| Compound | System | Theory | Remark | Result |
|---|---|---|---|---|
| an O vacancy with added H and F near the interface of amorphous SiO2 on amorphous InGaZnO4 (model 2) | 1.7 Å into the amorphous SiO2 from interface 1 | HISS | one site in one model; includes a wider rearrangement of the stack; the defect moves or rebonds away from this site; not checked against measurements | binding energy (positive if bound) relative to a free H atom and a free F atom (charge +2 before and after) 8.06 eV; binding energy (positive if bound) relative to a free H atom and a free F atom (Fermi level at the VBM of amorphous InGaZnO4) 8.06 eV; binding energy (positive if bound) relative to a free H atom and a free F atom (Fermi level at mid-gap of amorphous InGaZnO4) 8.06 eV |
| O vacancy with added H and F near the a-Al2O3/a-InGaZnO4 interface | 2.4 Å deep in a-InGaZnO4, measured from interface 1 | HISS | one site in one model; a nearby site is lower; a lower state of another sort isn't counted; a lower structure may be missing; not checked against measurements | binding energy (positive if bound) relative to a free H atom and a free F atom (charge +2 before and after) 8.88 eV; binding energy (positive if bound) relative to a free H atom and a free F atom (Fermi level at the VBM of amorphous InGaZnO4) 8.88 eV; binding energy (positive if bound) relative to a free H atom and a free F atom (Fermi level at mid-gap of amorphous InGaZnO4) 8.88 eV |
| O vacancy with added H and F near the a-HfO2/a-InGaZn4O7 interface | 0.2 Å deep in a-HfO2, measured from interface 1 | r2SCAN | one site in one model; the defect moves or rebonds away from this site; a lower structure may be missing; includes a wider rearrangement of the stack; not checked against measurements | binding energy (positive if bound) relative to a free H atom and a free F atom (charge +2 before and after) 7.33 eV; binding energy (positive if bound) relative to a free H atom and a free F atom (Fermi level at the VBM of amorphous InGaZn4O7) 7.33 eV; binding energy (positive if bound) relative to a free H atom and a free F atom (Fermi level at mid-gap of amorphous InGaZn4O7) 7.33 eV; binding energy (positive if bound) relative to a free H atom and a free F atom (Fermi level at the CBM of amorphous InGaZn4O7) 7.33 eV |
| O vacancy with added H and F near the a-HfO2/a-In2O3 interface | 0.6 Å deep in a-In2O3, measured from interface 1 | HISS | one site in one model; its depth differs with its charge; not checked against measurements | binding energy (positive if bound) relative to a free H atom and a free F atom (Fermi level at the CBM of amorphous In2O3) 8.27 eV |